Simulation summary

| formula | symmetry | system | theory | remark | result |
|---|---|---|---|---|---|
| monoclinic Ti$_4$SnS$_{10}$ | C2/m | on the lattice of Hf4SnS10 | r2SCAN+D3(BJ) | - | electron effective mass 0.89 m0 |
| tetragonal Hf$_3$ZrO$_8$ | I$\bar{4}$2m | +2% biaxial strain in the (001) plane | r²SCAN | without LO-TO splitting | highest phonon wavenumber at q = 0 (without LO–TO splitting) 683 cm⁻¹ |